Computed values

When the gas-phase reaction FeCpMe(CO)2 → FeCp(CO)2 + Me is calculated with CCSD(T)//PBE0-D3(BJ) (remark: a large T1 diagnostic), the ΔH_diss(298 K) of the bond is 208.1 kJ mol⁻¹. We ran PBE0-D3(BJ) on the gas-phase reaction AlMe2(OH) → AlMe(OH) + Me (remark: not checked against measurements) and found that its ΔH_diss(298 K) of the bond is 330.7 kJ mol⁻¹ and its reaction entropy at 298 K and 1 bar is 147 J/(mol K). When the gas-phase reaction GaCl2(NSi2H6) → GaCl2 + NSi2H6 (NSi2H6: disilylamido) is calculated with PBE0-D3(BJ) (remark: not checked against measurements), the ΔH_diss(298 K) of the bond is 366.8 kJ mol⁻¹ and the reaction entropy at 298 K and 1 bar is 192 J/(mol K). We ran CCSD(T)//PBE0-D3(BJ) on the gas-phase reaction HfF2 → HfF + F (remark: not checked against measurements; spin-orbit coupling is treated only roughly) and found that its ΔH_diss(298 K) of the bond is 665.7 kJ mol⁻¹. We ran r²SCAN-D4//PBE0-D3(BJ) on the gas-phase reaction Si(NEtMe)(OMe)3 → Si(OMe)3 + NEtMe (remark: not checked against measurements) and found that its ΔH_diss(298 K) of the bond is 387.9 kJ mol⁻¹. We ran PBE0-D3(BJ) on the gas-phase reaction ZrH3 → ZrH2 + H (remark: not checked against measurements; a ground state's spin is unsure) and found that its ΔH_diss(298 K) of the bond is 290.1 kJ mol⁻¹ and its reaction entropy at 298 K and 1 bar is 107 J/(mol K). We ran ωB97M(2)//PBE0-D3(BJ) on the gas-phase reaction AsH2(tBu) → AsH(tBu) + H and found that its ΔH_diss(298 K) of the bond is 310.9 kJ mol⁻¹. When the gas-phase reaction ZnCl2(OH2) → ZnCl2 + H2O is calculated with PBE0-D3(BJ) (remark: not checked against measurements), the ΔH_diss(298 K) of the bond is 52.6 kJ mol⁻¹ and the reaction entropy at 298 K and 1 bar is 104 J/(mol K). When the gas-phase reaction PMe2(CF3) → PMe2 + CF3 is calculated with CCSD(T)//PBE0-D3(BJ), the ΔH_diss(298 K) of the bond is 317.8 kJ mol⁻¹. We ran ωB97M(2)//PBE0-D3(BJ) on the gas-phase reaction GeMe2(NMe2)2 → GeMe(NMe2)2 + Me and found that its ΔH_diss(298 K) of the bond is 330.2 kJ mol⁻¹. When the gas-phase reaction Zn(NMe2)2 → Zn(NMe2) + NMe2 is calculated with PBE0-D3(BJ) (remark: not checked against measurements), the ΔH_diss(298 K) of the bond is 271.9 kJ mol⁻¹ and the reaction entropy at 298 K and 1 bar is 190 J/(mol K). We ran PBE0-D3(BJ) on the gas-phase reaction TiCl3(OSiMe3) → TiCl3 + OSiMe3 (remark: not checked against measurements) and found that its ΔH_diss(298 K) of the bond is 452.4 kJ mol⁻¹ and its reaction entropy at 298 K and 1 bar is 165 J/(mol K).